Calculated properties

TiWAl2Co2 (Imm2, orthorhombic), 1/1 superlattice
functional: MACE-MPA-0 (machine-learned potential)
enthalpy of formation: -0.33 eV/atom

Cr4CN3 (Cmmm, orthorhombic)
functional: DFT-PBEsol
remark: not the ground state
enthalpy of formation: -0.36 eV/atom

MnFeCo (I4mm, tetragonal)
functional: PET-OMat-S (machine-learned potential)
enthalpy of formation: 0.05 eV/atom

CoNiGeSi (Pmm2, orthorhombic)
functional: SevenNet-0 (machine-learned potential)
enthalpy of formation: -0.33 eV/atom

MnFeCo2Pd2Ni2 (Pmmm, orthorhombic), 1/1 superlattice
functional: DFT-PBEsol
volume: 11.9 Å³/atom

ordered Al0.25In0.25Ga0.5Sb (P3m1, trigonal), 2/2 superlattice
functional: DFT-PBE
mass density: 5.036 g/cm3
⟨d_NN⟩: 2.719 angstrom
a-axis length: 4.460 angstrom
cell parameter along the c axis: 29.41 angstrom
avg. distance from In to its 4 NNs: 2.816 angstrom
avg. distance from Al to its 4 NNs: 2.717 angstrom

SbBiSeTe2, freestanding sheet
functional: hybrid DFT (HSE06)
calculated energy band gap: 1.13 eV

FePt2Ni (P4/mmm)
functional: DFT-PBEsol
DOS within ~0.4 eV of E_F: 0.926 states/eV per atom
DOS spin polarization near E_F: -46.78 %
maximum spin magnetic moment on a single atom: 3.232 μ_B

ordered PbTe0.5Se0.5 (P4/nmm, tetragonal)
functional: SevenNet-l3i5 (machine-learned potential)
enthalpy of formation: -0.48 eV/atom

indium monoselenide (InSe), freestanding sheet
functional: DFT (LDA)
valence band maximum below the vacuum level: 6.20 eV

ordered CdSe0.5Te0.5 (P-4m2, tetragonal)
functional: GW (G0W0 from PBEsol)
calculated energy band gap: 1.05 eV

AgNiPdSn (P3m1, trigonal)
functional: WC
DOS within ~0.4 eV of E_F: 0.477 states/eV per atom

In3Ga3P5As (Cm, monoclinic), 2/2 superlattice
functional: rSCAN
remark: doubtful: it includes the strain energy of another functional's geometry
enthalpy of formation: -0.41 eV/atom

FeCo2BSn (P4/mmm, tetragonal)
functional: PET-OMat-S (machine-learned potential)
bulk modulus B: 174 GPa

Pb2SSe (Pmn21)
functional: MS2
remark: doubtful: it includes the strain energy of another functional's geometry
enthalpy of formation: -0.51 eV/atom

ordered In0.5Al0.5As0.5P0.5 (Pmm2, orthorhombic)
functional: DFT (LDA)
enthalpy of formation: -0.37 eV/atom

PtClBr, freestanding sheet, 180°-twisted bilayer, Br-on-Br stacking
functional: DFT (LDA)
calculated energy band gap: 0.00 eV

zirconium(IV) sulfide (ZrS2), freestanding sheet, bilayer, 180° twist, S above subsurface S
functional: DFT-PBE
calculated energy band gap: 1.02 eV

ordered AlSe0.5S0.5, freestanding sheet, bilayer, parallel stacking, Se above a hollow site
functional: hybrid DFT (HSE06)
calculated energy band gap: 2.49 eV

Ti2TaNbRu4 (P4/mmm), 1 + 1 superlattice
functional: MACE-MPA-0 (machine-learned potential)
isotropic shear modulus μ (Hill approximation): 65.35 GPa
polycrystalline Young's modulus (Hill): 178.1 GPa
elastic tensor component C11: 346.6 GPa
elastic tensor component C12: 129.1 GPa
elastic tensor component C13: 178.7 GPa
elastic tensor component C33: 277.7 GPa

PtNiGeSi (Pm, monoclinic)
functional: AM05
DOS within ~0.4 eV of E_F: 0.278 states/eV per atom

ordered Rb0.5K0.5Cl (P4/mmm, tetragonal), 2/2 superlattice
functional: RPBE
bulk modulus B: 15 GPa
experimental value: Rb0.5K0.5Cl (alloy, rock salt, Fm-3m): bulk modulus 16.9 GPa (300 K, adiabatic, from single-crystal constants, resonance)

InMgSiN3 (Cc, monoclinic)
functional: DFT (r2SCAN)
reciprocal of the direction-averaged inverse hole effective mass: 1.018 m0

ordered NiP0.5As0.5 (P-6m2, hexagonal)
functional: PET-OMat-S (machine-learned potential)
volume: 13.4 Å³/atom